Simulation summary

According to r²SCAN, the point defect Zn_Mn (10-fold site) in MnRhBi3 (C2/m, no. 12) (on 1 of 6 sublattice sites) has a density of states within about 0.4 eV of the Fermi energy of 0.438 states/eV per atom, a spin polarization near the Fermi level of 0.24 %, a total spin moment ms of the cell of 20.63 μB and a highest spin moment of any atom of 4.337 μB.